Rb8Tl11 [R-3c] was studied in DFT-r2SCAN, where its magnetization equals 0.011 T and its spin polarization at the Fermi level equals 10 %.

NiPt8Cu2 [C2/m] was studied in DFT-r2SCAN, where its magnetization equals 0.14 T and its spin polarization at the Fermi level equals -17 %.